According to r²SCAN, Mg2ZrS3O (Cm) has a hole mass (harmonic mean over directions) of 0.694 m_e and a highest zone-centre vibration of the computed cell of 539.6 cm⁻¹.